DFT results

Compound & System & Method & Remark & Result \\
\hline
a-InGaZnO (In:Ga:Zn = 1:1:2) & O atom (neighbours Ga at 1.79 Å (which has 4 O), Zn at 2.05 Å (4 O), In at 2.15 Å (5 O), Zn at 2.39 Å (4 O)), pristine structure from quench run 7, 1 eV line broadening, absolute energy scale set by the measured peak of ZnO & LAK with a full core hole on r2SCAN geometries & such values missed their lab check; a learned potential made the glass & O K-edge absorption onset at a cross section of 0.25 Mb 531.37 eV; centre of gravity of the oxygen K-edge X-ray absorption spectrum over 528–548 eV 538.61 eV; 1st peak energy in O K-XANES (of 3 peaks) 532.6 eV; O K-edge photoabsorption peak location (no. 2 of 3) 534.7 eV; O K-edge absorption peak energy (3rd of 3 peaks) 538.3 eV \\
amorphous In2O3 (a-In2O3) & O atom (neighbours In at 2.08 Å (which has 5 O), In at 2.12 Å (3 O), In at 2.15 Å (6 O); 2.79 Å from the defect) at an O vacancy (charge 0; the missing O was bonded to 3 In; nearest metals In at 1.8 Å, In at 2.0 Å, In at 2.6 Å, In at 3.5 Å and In at 3.8 Å), 1 eV line broadening, absolute energy scale set by the measured peak of ZnO & r2SCAN with half a core hole & such values missed their lab check; a learned potential made the glass; the structure isn't a minimum in HSE06 & O K-edge absorption onset at a cross section of 0.25 Mb 530.61 eV; centre of gravity of the oxygen K-edge X-ray absorption spectrum over 528–548 eV 538.01 eV; 1st peak energy in O K-XANES (of 2 peaks) 533.8 eV; O K-edge photoabsorption peak location (no. 2 of 2) 538.0 eV \\
low-density a-InGaZnO4 (ρ = 4.75 g/cm³) & mean spectrum of 64 random O atoms, 1 eV-broadened spectrum of the pristine material, energy-calibrated to the exp. ZnO peak & r2SCAN with half a core hole & such values missed their lab check; a learned potential made the glass & O K-edge absorption onset at a cross section of 0.25 Mb 531.72 eV; centre of gravity of the oxygen K-edge X-ray absorption spectrum over 528–548 eV 538.84 eV; O K-edge XAS peak position (only peak) 536.4 eV \\
In-Zn-O in the amorphous phase (In:Zn at. ratio 1:3) & O atom (neighbours Zn at 1.94 Å (which has 4 O), Zn at 1.99 Å (4 O), Zn at 2.06 Å (4 O), Zn at 2.07 Å (4 O); 3.94 Å from the defect) at an O vacancy (charge 0; the missing O was bonded to 4 Zn; nearest metals Zn at 1.2 Å, Zn at 1.5 Å, Zn at 2.6 Å, Zn at 3.0 Å and Zn at 3.0 Å), 1 eV line broadening, absolute energy scale set by the measured peak of ZnO & r2SCAN with a full core hole & such values missed their lab check; a learned potential made the glass; it may ionize in a larger cell; includes a lasting rearrangement of the glass & O K-edge absorption onset at a cross section of 0.25 Mb 531.80 eV; centre of gravity of the oxygen K-edge X-ray absorption spectrum over 528–548 eV 538.54 eV; 1st peak energy in O K-XANES (of 3 peaks) 536.7 eV; O K-edge photoabsorption peak location (no. 2 of 3) 539.0 eV; O K-edge absorption peak energy (3rd of 3 peaks) 546.2 eV \\
amorphous In-Ga oxide (In:Ga = 1:2) & O atom (neighbours Ga at 1.82 Å (which has 4 O), Ga at 1.88 Å (4 O), In at 2.12 Å (5 O)), defect-free, quenched sample 1, 1 eV broadening, energy scale calibrated to ZnO's measured peak & LAK with a full core hole on r2SCAN geometries & such values missed their lab check; a learned potential made the glass & O K-edge absorption onset at a cross section of 0.25 Mb 532.75 eV; centre of gravity of the oxygen K-edge X-ray absorption spectrum over 528–548 eV 538.76 eV; 1st peak energy in O K-XANES (of 3 peaks) 534.1 eV; O K-edge photoabsorption peak location (no. 2 of 3) 536.3 eV; O K-edge absorption peak energy (3rd of 3 peaks) 537.7 eV \\
In-Ga-O in the amorphous phase (In:Ga at. ratio 2:1) & mean spectrum of 8 random O atoms, pristine structure from quench run 2, 1 eV line broadening, absolute energy scale set by the measured peak of ZnO & r2SCAN with a full core hole & such values missed their lab check; a learned potential made the glass & O K-edge absorption onset at a cross section of 0.25 Mb 531.95 eV; centre of gravity of the oxygen K-edge X-ray absorption spectrum over 528–548 eV 538.49 eV; 1st peak energy in O K-XANES (of 2 peaks) 534.5 eV; O K-edge photoabsorption peak location (no. 2 of 2) 538.4 eV \\
amorphous In-Ga oxide (In:Ga = 1:5) & O atom (neighbours Ga at 1.83 Å (which has 4 O), Ga at 1.84 Å (4 O), In at 2.19 Å (6 O)), defect-free, quenched sample 6, 1 eV broadening, energy scale calibrated to ZnO's measured peak & r2SCAN with half a core hole & such values missed their lab check; a learned potential made the glass & O K-edge absorption onset at a cross section of 0.25 Mb 532.71 eV; centre of gravity of the oxygen K-edge X-ray absorption spectrum over 528–548 eV 539.06 eV; 1st peak energy in O K-XANES (of 2 peaks) 537.7 eV; O K-edge photoabsorption peak location (no. 2 of 2) 545.1 eV \\
amorphous In-Ga oxide (In:Ga = 1:1) & O atom (neighbours Ga at 1.90 Å (which has 4 O), Ga at 1.96 Å (4 O), In at 2.13 Å (5 O)), defect-free, quenched sample 8, 1 eV broadening, energy scale calibrated to ZnO's measured peak & LAK with a full core hole on r2SCAN geometries & such values missed their lab check; a learned potential made the glass & O K-edge absorption onset at a cross section of 0.25 Mb 532.09 eV; centre of gravity of the oxygen K-edge X-ray absorption spectrum over 528–548 eV 538.41 eV; 1st peak energy in O K-XANES (of 2 peaks) 534.2 eV; O K-edge photoabsorption peak location (no. 2 of 2) 538.0 eV \\